Simulation summary

## amorphous In2O3 (a-In2O3), In atom (with a share of the trapped electrons; neighbours O at 2.18, 2.25, 2.25 and 2.26 Å; nearest metal In at 3.08 Å; 1.91 Å from the defect) at an O vacancy with one H 3.8 Å away (charge -1; as H on metal; the missing O was bonded to 3 In; the metals nearest to the vacant site are In at 1.8 Å, In at 1.9 Å, In at 2.2 Å, In at 3.5 Å and In at 3.5 Å)
LAK ΔSCF on r2SCAN geometries results
remark: not checked against measurements; a learned potential made the glass; it may ionize in a larger cell; metals trap two of the electrons, and in HSE06 such forms are almost never as stable as charge +1; without the cell's charged background, about 0.2 eV higher per unit of positive charge
ΔBE(In 3d) relative to the In mean in the defect-free film: -0.49 eV

## reaction Ru(acac)3* → Ru(CH3C(O)CHC(CH2)O)(acac)2* + H* on Al/Ru-terminated RuAl(110), acac: acetylacetonate
optB88-vdW//rev-vdW-DF2 results
remark: the same calculation in rev-vdW-DF2 missed its lab check; the barrier may be far too high, as the path may not begin at the reactant's lowest pose
activation energy from the adsorbed reactant: 0.45 eV
transition-state energy referenced to the vapor-phase reactant: -3.56 eV

## a single In adatom on bare β-Si3N4(0001), unreacted with the surface
PBEsol results
remark: the same calculation in r2SCAN+rVV10 missed its lab check; the surface is metastable, as it has a lower form
adatom adsorption energy vs. free atom, sign chosen so that positive means bound: 2.97 eV

## bare Cu(111), one impact of a neutral 35 eV Ar atom, incident along the normal, aimed at a point 0.1 Å from the middle of the widest gap between the top atoms, on a line that passes 1.36 Å from Cu at the top and 1.47 Å from Cu at the top, slab at 0 K, depths below the host's highest atom, negative above it
r2SCAN molecular dynamics results
remark: one trajectory, not a mean
slab KE at t = 280.1 fs: 5.00 eV
slab KE at t = 531.2 fs: 5.11 eV

## adsorbate-free Pd(111), reaction WF6 → WF5* + F* (dissociative adsorption), periodic surface cell, 1.05 nm²
transition-state theory on r2SCAN+rVV10 results
remark: this method missed its lab check on barriers; r2SCAN+rVV10's magnetism here may be an artefact
lg(k/s⁻¹), adsorbed state → TS, at 300 °C: 3.2
lg(k/s⁻¹), adsorbed state → TS, at 400 °C: 4.5

## bare GaN(11-20), reaction Mg(C5H5)2(g) → MgC5H5* + C5H5* (dissociative adsorption; MgC5H5 goes to the Ga atom and C5H5 to the N atom) at two top atoms that face each other across a trough (bare Ga and bare N), periodic surface cell, 1.14 nm²
r2SCAN+rVV10 results
remark: not checked against measurements
energy of adsorption before reaction, with negative values for bound states: -1.88 eV

## C_O with added H near the a-HfO2/a-InGaZn4O7 interface, d_int = 3.7 Å (in a-InGaZn4O7, from interface #1)
HISS results
remark: one site in one model; one charge is only metastable; the glass itself may hold the carrier; the passivant doesn't stay bonded at the defect; includes a wider rearrangement of the stack; an unsure charge correction; the same calculation in HSE06 missed its lab check
E(+7/+5) − E_V, with E_V of amorphous InGaZn4O7: -0.15 eV
E(+5/+3) − E_V, with E_V of amorphous InGaZn4O7: 3.93 eV

## 4H-SiC, carbon-magnesium pair (C_i–Mg_Si), 4H polytype, charge +1, spin 1/2, on the quasi-cubic site of Si, about Cs symmetry, nucleus: Si with 4 C at 1.87 to 1.95 Å, 3.04 Å from the atom with the most spin, mean of 2 alike
HSE06 results
atomic spin population (Voronoi partitioning): 0.016 electrons
PAW-sphere s spin population of the atom: 0.002 electrons
integrated p spin density inside the atomic PAW sphere: 0.005 electrons
d-orbital spin population in the atom's PAW sphere: 0.002 electrons

## bimolecular gas-phase exchange Hf(C2H5)F3 + Zn(C2H5)2 → Hf(C2H5)2F2 + Zn(C2H5)F
ωB97X-D3(BJ) results
length of the first reactant's hafnium–fluorine bond undergoing reaction: 1.91 angstrom
Hf–F Mayer bond order in the first reactant (reacting bond): 0.97
Hf Hirshfeld charge (first reactant): 0.95 e
r(Zn-C) for the reacting bond of reactant 2: 1.96 angstrom
Mayer bond order of the reacting Zn-C bond in the second reactant: 0.97
q_Hirshfeld(Zn) in reactant 2: 0.48 e

## Si(100)-(2×1), with one F on each dimer atom, one impact of a neutral 15 eV Ar atom, incident along the normal, aimed at a point 0.1 Å from the middle of the widest gap between the top atoms, on a line that passes 1.89 Å from Si 1.2 Å below the top and 0.15 Å from Si 2.5 Å below the top, slab at 0 K, depths below the host's highest atom, negative above it
r2SCAN molecular dynamics results
remark: one trajectory, not a mean
slab KE at t = 49.1 fs: 0.82 eV
slab KE at t = 53.9 fs: 1.87 eV
slab KE at t = 155.6 fs: 3.17 eV
slab KE at t = 281.6 fs: 3.47 eV
slab KE at t = 386.6 fs: 2.19 eV
slab KE at t = 476.6 fs: 3.90 eV

## decomposition of CH2N* to HCN* and H* on the Sc/Si-terminated (010) surface of ScSi indexed with c < a < b
r2SCAN+rVV10//rev-vdW-DF2 results
remark: not checked against measurements
reaction energy at infinite separation of the adsorbed species: 0.18 eV

## ferroelectric LiNbO3 (space group R3c), Mn on Li's site
HSE06 results
remark: a less sure level; less sure for a partly filled d or f shell; an unsure finite-size correction; a charge may not be stable; the carriers may be the host's own; the host's gap is unsure; this method missed its lab check
transition level ε(5+/6+) measured from the VBM: 0.39 eV
transition level ε(5+/6+) measured down from the CBM: 4.74 eV